Simulation summary

## SiClF2 adsorbed on Si-terminated PtSi(011) (axes b < a < c)
r²SCAN+rVV10//rev-vdW-DF2 results
remark: the same calculation in rev-vdW-DF2 missed its lab check
formation energy (against HF(g), SiH4(g), HCl(g) and H2(g)): -4.61 eV

## Cu (space group Fm-3m), in shear on (111) along [11-2], other stresses relaxed
DFT (PBEsol) results
true shear stress (at 15.8% shear strain): 2.44 GPa
true shear stress (at 17.5% shear strain): 2.33 GPa

## 0.5 ML O(3-fold hollow)/Mo(110)-(2×1), C atom (bonded to H, C and S; one of 2 alike) of intact adsorbed thiophene, coverage 0.89 per nm²
r²SCAN ΔSCF on r²SCAN+rVV10 geometries results
remark: not checked against measurements
core-level C 1s binding-energy shift (relative to C bonded to H, C and S in gaseous thiophene, after adding the adsorbate-free surface's work function): -1.14 eV
initial-state part of the C 1s shift (relative to C bonded to H, C and S in gaseous thiophene, after adding the adsorbate-free surface's work function): 1.21 eV
final-state (screening) part of the C 1s shift (relative to C bonded to H, C and S in gaseous thiophene, after adding the adsorbate-free surface's work function): -2.35 eV

## an extra Tl atom in organosilicate glass (SiCOH) with two methyl groups to three Si, mean over cells' lowest sites
HSE06 on r²SCAN geometries results
remark: not checked against measurements; the glass is a bond-switching model; charge or spin leaves the guest in some cells; inside a band
transition level above valence band (+2/+1): -0.46 eV

## Hf (space group P63/mmc), slip by 1/3[1-100] on (0001), under 2% tensile biaxial strain in the plane
DFT (r2SCAN) results
remark: not checked against measurements; this method probably overstates the magnetism
unstable stacking fault energy (relaxed only along the normal): 536 mJ/m²
fraction of the slip at the energy's maximum (relaxed only along the normal): 0.67
greatest restoring stress (relaxed only along the normal): 7.16 GPa
fault energy after the whole slip (relaxed only along the normal): 372 mJ/m²

## Si0.5Ge0.5(100)-(2×1) with one Cl per dimer atom, etch step (*Ge)GeCl3 → *GeCl + GeCl2(g) (GeCl2 leaving; once the site has reacted with 2 Cl2), at a site where one Ge atom starts bonded to Cl at 2.17, Cl at 2.17, Cl at 2.18, Ge at 2.57 Å, 1.22 nm² cell
RPBE//r²SCAN+rVV10 results
remark: r2SCAN+rVV10 missed its lab check on barriers; a lower path may exist; includes the strain of a crowded layer; one random arrangement of the alloy
activation barrier: -0.01 eV
reverse barrier (from the adsorbed products): 1.11 eV
overall barrier (largest rise from any state to a later one, desorption included): 0.00 eV

## pristine Ru(0001), reaction [C2H3O2]* + Ru(tmm)(CO)3 → [C2H3O2]Ru(tmm)(CO)2* + CO (Ru(tmm)(CO)3 = tricarbonyl(trimethylenemethane)ruthenium) at a full inhibitor layer of acetic acid (bound by AcOH → C2H3O2* + ½ H2; 7.6 per nm²), less one molecule per cell,, 1.57 nm² cell, gas at 10 Pa
transition-state theory on rev-vdW-DF2//r²SCAN+rVV10 results
remark: not checked against measurements; an unconfirmed saddle; with estimated vibrations
log10 of the rate constant of the reaction from the adsorbed state in s⁻¹ (250 °C): -9.4

## adsorbate-free Cu2O(111), ordered monolayer of the carboxylic acid C7H6O2 (R-COOH → RCOO* + H*, R = phenyl, H* on a surface anion), 4.84 molecules per nm², 3 per cell
r²SCAN+rVV10 on rev-vdW-DF2 geometries results
remark: not checked against measurements; a non-stoichiometric surface may be more stable; not every molecule is bonded to the surface; protons moved, so the layer isn't quite the equation's product; includes a rearrangement of the surface
reaction energy per molecule (from the uncoated surface and the gas, negative if favourable): -1.72 eV

## AlN(10-10), with one OH on each top Al and one H on each top N, after replacing 1.1 OH per nm² by Cl, reaction OH(surface) + 1/2 Cl2(g) → Cl(surface) + 1/2 O2(g) + 1/2 H2(g), 0.93 nm² cell
rev-vdW-DF2//r²SCAN+rVV10 results
remark: not checked against measurements; the starting surface has a lower form
mean reaction energy (from zero up to this coverage): 1.40 eV

## 4H-SiC (space group P6_3mc), complex of Ti substituting for Si and a C vacancy, on the hexagonal site of C and the quasi-cubic site of Si, net spin 1 μB at charge +1 and 0 μB at charge 0
hybrid DFT (HSE06) results
remark: the spin is unsure
mass-weighted displacement ΔQ between the charge states (+1/0): 1.30 amu^½ Å
largest displacement of an atom between the charge states (+1/0): 0.11 Å

## wurtzite-structure AlN containing 4.17 at.% gallium and 4.17 at.% lutetium relative to total cations, stress-free, one quasi-random Al44Ga2Lu2N48 cell, single domain
DFT-LDA results
remark: the same calculation in r2SCAN+rVV10 missed its lab check
piezoelectric constant d33: 6.7 pm/V
piezoelectric constant d31: -2.8 pm/V
piezoelectric constant d15: -3.3 pm/V
piezoelectric constant d33,f of a clamped film (along c): 4.78 pm/V

## gas-phase dissociative ionization e⁻ + MoO2Cl(OiPr) → MoOCl(OiPr)⁺ + O + 2 e⁻
r²SCAN-D4//ωB97X-D3(BJ) results
remark: not checked against measurements
thermochemical threshold energy at 0 K: 14.37 eV

## TiCu2P (space group I4_1/amd), r2SCAN structure
PBEsol + Boltzmann transport with a constant relaxation time results
remark: the same calculation in r2SCAN missed its lab check on Hall coefficients for a constant mean free path; the mean Hall coefficient's sign depends on the scattering that is assumed
ordinary weak-field Hall coefficient at 295 K (negative if electron-like) (field along a): 1.68 ×10⁻¹⁰ m³/C
ordinary weak-field Hall coefficient at 295 K (negative if electron-like) (field along c): -0.625 ×10⁻¹⁰ m³/C
ordinary weak-field Hall coefficient at 295 K (negative if electron-like) (averaged over directions): 0.910 ×10⁻¹⁰ m³/C

## a-Al2O3 slab with 7.2 surface OH per nm², reaction O-H* + HfI4 → O-HfI3* + HI, 1.11 nm² cell
r²SCAN+rVV10 results
remark: this method missed its lab check on barriers; a higher saddle may lie on the way; a lower path may exist; one patch of a glass that a learned potential made; other bonds change too; the slab has a lower form
transition-state energy (relative to the separated reactants): -1.50 eV

## N vacancy in the near-interface region of Si3N4 on polar-face GaN, 3.3 Å into the GaN from interface 2, the N face, (000-1), of GaN against Si3N4, at a site bonded to 4 Ga
hybrid DFT (HSE06) results
remark: one site in one model; this method missed its lab check
isotropic Ga-69 hyperfine coupling of the atom with the most spin (charge state 0): 1886.9 MHz

## atomic O adsorbed on hydroxylated hexagonal La2O3(0001), with 10.0 OH per nm², coverage 0.83 per nm²
HSE06-D3//r²SCAN+rVV10 results
remark: not checked against measurements; one of several forms of this termination; the surface is metastable, as it has a lower form; a bond of the surface opens
adsorption energy (negative if bound): -0.99 eV
adsorption energy (against half a free O2 molecule): 1.73 eV

## rearranged bare (010)-oriented beta-Ga2O3 surface that has adsorbed 7.3 × 10¹⁴ HBr molecules/cm², 1.37 nm² cell
RPBE//r²SCAN+rVV10 results
remark: a rebuilt layer, which a real surface needn't reach
shift of the vacuum level from the unmodified surface (against the potential deep in the slab): 0.41 eV

## monoclinic HfO2 (space group P2_1/c), Hf self-interstitial, in its lowest form at each charge
hybrid DFT (HSE06) results
remark: not checked against measurements
relaxation volume (charge +2, Fermi level at the valence band top): 15.4 Å³
relaxation volume (charge +2, Fermi level at the conduction band bottom): 15.5 Å³
slope of the formation energy with tensile biaxial strain in the (001) plane (charge +2, Fermi level at the valence band top): -161 meV/%
slope of the formation energy with tensile strain under uniaxial stress along [100] (charge +2, Fermi level at the valence band top): -10 meV/%

## reaction Ta((CH3)3CNH)(NH)* → Ta((CH3)3CNH2)N* on N-terminated ε-TaN(10-11)
r²SCAN+rVV10//rev-vdW-DF2 results
remark: the same calculation in rev-vdW-DF2 missed its lab check
activation barrier from the adsorbed reactant: 1.81 eV

## HfO2:Pr (Pca2₁, 6.25% cation-site substitution, 1.56% of O sites vacant for charge balance), stress-free, one quasi-random Hf30Pr2O63 cell, single domain, axis 1 the long one and 3 along the polarization as counted from fluorite
r²SCAN+rVV10 results
remark: not checked against measurements
elastic constant C44: 92 GPa
elastic constant C55: 85 GPa
elastic constant C66: 122 GPa

## interstitial N2 molecule in a-InGaZnO of composition In:Ga:Zn = 1:3:2, at a site beside a void where it rests at charge 0 as an N2 molecule, with N bonded to no metal, and N bonded to no metal, Fermi level at the conduction band minimum, against N2 gas
DFT (r2SCAN) results
remark: a learned potential made the glass; not checked against measurements; without dispersion; one site in one model
formation energy (charge 0): 0.54 eV

## the reaction Al(CH3)F* → AlF* + CH3* on Al-terminated Al3Ta(110)
harmonic transition-state theory on rev-vdW-DF2 results
remark: this method missed its lab check on barriers; the saddle has no imaginary mode on a rigid slab
log10 of the forward rate constant in s⁻¹ (200 °C): 3.7
log10 of the forward rate constant in s⁻¹ (300 °C): 5.4
log10 of the forward rate constant in s⁻¹ (400 °C): 6.5
log10 of the backward rate constant in s⁻¹ (300 °C, per site at unit coverages): 11.4

## amorphous HfO2 film with TiN(001) top and bottom electrodes and 5.2 × 10¹⁴ cm⁻² of extra oxygen, N atom (bonded to 1 N at 1.34 Å and 3 Ti at 1.94 to 2.01 Å; 2.6 Å from the defect's centre; 0.3 Å into the electrode from the electrode's outer plane) at interstitial F (2.3 Å into the electrode from the electrode's outer plane) in a stack
r²SCAN ΔSCF results
remark: atoms' shifts narrowly missed their lab check; one small model of the interface; the stack has a lower, rebuilt form; includes a wider rearrangement of the stack; atoms move off their sites; a lower structure may be missing
core-level N 1s binding-energy shift (relative to the same atom without the defect): 0.47 eV

## amorphous InGaZnO_x (In/Ga/Zn molar ratio 10/1/1), O atom (bonded to 2 In and 1 Zn; 3.22 Å from the defect) at an O vacancy (charge +2; the missing O was bonded to 3 In; nearest metals In at 2.3 Å, In at 2.5 Å, In at 3.0 Å, In at 3.2 Å and In at 3.5 Å)
HSE06 on r²SCAN geometries results
remark: such values missed their lab check; a learned potential made the glass
quadrupole coupling C_Q of ¹⁷O: 4.75 MHz

## C2H4* dissociation to CH2CH* + H* on the CoAl(110) surface exposing both Al and Co
harmonic transition-state theory on optB88-vdW//rev-vdW-DF2 results
remark: the same calculation in rev-vdW-DF2 missed its lab check on barriers
log10 of the forward rate constant in s⁻¹ (200 °C): 10.7
log10 of the forward rate constant in s⁻¹ (300 °C): 11.1
log10 of the forward rate constant in s⁻¹ (400 °C): 11.5
log10 of the backward rate constant in s⁻¹ (300 °C, per site at unit coverages): 8.3
log10 of the reaction probability per collision from the gas (300 °C): 0.0

## α-quartz SiO2 (space group P3_221), complex of Hf substituting for Si and an O vacancy, net spin 1 μB at charge +1 and 0 μB at charge 0
DD-r²SCAN results
remark: one charge is never the lowest (negative U)
mass-weighted displacement ΔQ between the charge states (+1/0): 2.72 amu^½ Å
largest displacement of an atom between the charge states (+1/0): 0.32 Å

## dangling bond on an N atom bonded to two Al and one Ga, near SiO2/polar-Al0.25Ga0.75N interfaces, 1.0 Å into the Al0.25Ga0.75N from interface 2, the N face, (000-1), of Al0.25Ga0.75N against SiO2
HISS results
remark: one site in one model; shallow levels aren't counted
stable charge with the Fermi level at the VBM of Al0.25Ga0.75N: 0.00 e
stable charge with the Fermi level at the CBM of Al0.25Ga0.75N: -1 e

## low-density amorphous structure of InGaZnO4 at 5.53 grams per cubic centimetre, In atom (neighbours O at 2.08, 2.09, 2.23, 2.23 and 2.25 Å; nearest metal Zn at 3.08 Å; 2.18 Å from the defect) at an O vacancy (charge +1; the missing O was bonded to 1 In and 2 Ga; nearest metals Ga at 1.7 Å, In at 2.2 Å, Ga at 2.5 Å, Zn at 3.0 Å and Ga at 3.5 Å)
LAK on r²SCAN geometries results
remark: not checked against measurements; a learned potential made the glass; it may ionize in a larger cell; the isotropic part lacks core polarization; this form is never the stable one in HSE06
isotropic ¹¹⁵In hyperfine coupling: 539 MHz
principal ¹¹⁵In hyperfine value (smallest in size): 511 MHz
principal ¹¹⁵In hyperfine value (middle in size): 513 MHz
principal ¹¹⁵In hyperfine value (largest in size): 594 MHz

## Si(111), with one H on each top Si atom, etch step (*Si)2SiF2 + H2O(g) → (*Si)SiF2(OH) + *SiH (H2O breaking the Si-Si back bond; once the site has reacted with 1 HF), 1.15 nm² cell
transition-state theory on ωB97M-V//r²SCAN+rVV10 results
remark: r2SCAN+rVV10 missed its lab check on barriers
log10 of the rate of crossing the barrier in s⁻¹ (from the gas at 1 Torr, per free site, 25 °C): -15.6
log10 of the rate of crossing the barrier in s⁻¹ (from the gas at 1 Torr, per free site, 250 °C): -8.0
log10 of the rate of crossing the barrier in s⁻¹ (from the gas at 1 Torr, per free site, 600 °C): -3.7
log10 of the rate constant of crossing the barrier in s⁻¹ (from the adsorbed state, 25 °C): -9.6
log10 of the rate constant of crossing the barrier in s⁻¹ (from the adsorbed state, 250 °C): -0.9

## an isolated pair of neutral Ge and In atoms, lowest electronic state found
scalar-relativistic r²SCAN results
remark: the basis may hold a barely bound electron too tightly
highest occupied orbital energy (0.45 Å apart): -0.66 eV

## free-standing Hf0.5Zr0.5O2 slab (parent phase: monoclinic P21/c, orientation: (-101), cation layers: 8), Hf and Zr in alternate planes, with 1 × (O added as a peroxide) on each face per 35 Å² cell
r²SCAN+rVV10 results
remark: not checked against measurements
spacing between cation layers 1 and 2 (counted from the face with the higher vacuum level): 1.834 Å
spacing between cation layers 2 and 3 (counted from the face with the higher vacuum level): 2.026 Å
spacing between cation layers 3 and 4 (counted from the face with the higher vacuum level): 1.995 Å
spacing between cation layers 4 and 5 (counted from the face with the higher vacuum level): 1.966 Å
spacing between cation layers 5 and 6 (counted from the face with the higher vacuum level): 2.020 Å
spacing between cation layers 6 and 7 (counted from the face with the higher vacuum level): 1.995 Å

## gaseous Co(acac)2⁻, triplet, anion of: bis(acetylacetonato)cobalt
ωB97X-D3(BJ) results
remark: a ground state's spin is unsure
Co-O distance (center to ligand): 2.053 Å
smallest O-Co-O angle: 90 degrees
largest O-Co-O angle: 180 degrees